Calculated properties

compound  case  method  remark  log₁₀ of the rate of crossing the barrier from the gas, per free site, in s⁻¹, at p = 1 Torr and T = 400 °C  log₁₀ of the rate of crossing the barrier from the gas, per free site, in s⁻¹, at p = 1 Torr and T = 600 °C  log₁₀ of the rate of crossing the barrier from the gas, per free site, in s⁻¹, at p = 1 Torr and T = 800 °C  log₁₀ of the rate of crossing the barrier from the gas, per free site, in s⁻¹, at p = 1 Torr and T = 1000 °C  common logarithm of the rate constant in s⁻¹ for the adsorbed reactant to cross the barrier at 400 °C  common logarithm of the rate constant in s⁻¹ for the adsorbed reactant to cross the barrier at 600 °C
clean Si(001)-(2×1) under −3.0% biaxial strain  reaction GeH4(g) → GeH3* + H* (dissociative adsorption) at the two atoms of one dimer (bare Si and bare Si), surface cell area 2.22 nm²  transition-state theory on r2SCAN+rVV10  this method missed its lab check on barriers  2.9  3.0  3.0  3.1  9.3  9.9